Formula & System & Functional & Remark & Result \\
\hline
amorphous HfO2 with 6.7 OH per nm² & reaction C2H3O2* + H2 → AcOH + H* at a full inhibitor layer of acetic acid (bound by AcOH + OH* → C2H3O2* + H2O; 6.7 per nm²), 1.19 nm² cell, gas at 10 Pa & transition-state theory on optB88-vdW//r2SCAN+rVV10 & r2SCAN+rVV10 missed its lab check on layers' densities and losses; one patch of a glass that a learned potential made; with estimated vibrations & Arrhenius activation energy of desorption of the gaseous product (250 °C) 0.65 eV; log10 of the rate constant of desorption of the gaseous product in s⁻¹ (250 °C) 10.6 \\
bare W(110) & reaction [C2H5O]* + MoCl5 → Cl* + [C2H5O]MoCl4 at a full inhibitor layer of ethanol (bound by EtOH → C2H5O* + ½ H2; 6.7 per nm²), 1.48 nm² cell, gas at 10 Pa & transition-state theory on optB88-vdW//r2SCAN+rVV10 & not checked against measurements; each molecule is taken to wait as the bound ion; other bonds change too; the separated products may be too high; with estimated vibrations & Arrhenius activation energy of desorption of the gaseous product (400 °C) 1.28 eV; log10 of the rate constant of desorption of the gaseous product in s⁻¹ (400 °C) 10.6 \\